Computed values

[transition-state theory on rev-vdW-DF2//r2SCAN+rVV10 (no better than guessing on published processes)] bare Si(100), with buckled dimers (p(2×2)) versus amorphous Si2N2O with 1.7 NH2, 3.4 OH and 3.4 NH per nm², initial uptake of B2H6 with no inhibitor, precursor at 10 Pa (remark: this method missed its lab check on sticking probabilities; first steps on ideal surfaces, not a film's selectivity; one patch of a glass that a learned potential made; the limits are for a further step that takes 1 s or no time; the slab has a lower form; this approach missed its lab check on selectivity; uptake on Si2N2O may be too low; uptake on bare Si may be too low): log10 relative uptake rate (bare Si vs. Si₂N₂O, 400 °C, lower limit) = 2.4, log10 relative uptake rate (bare Si vs. Si₂N₂O, 500 °C, lower limit) = 0.5, log10 relative uptake rate (bare Si vs. Si₂N₂O, 600 °C, lower limit) = -1.0, upper limit at 400 °C of log10(uptake rate on bare Si / uptake rate on Si₂N₂O) = 5.7, upper limit at 500 °C of log10(uptake rate on bare Si / uptake rate on Si₂N₂O) = 4.9, upper limit at 600 °C of log10(uptake rate on bare Si / uptake rate on Si₂N₂O) = 4.3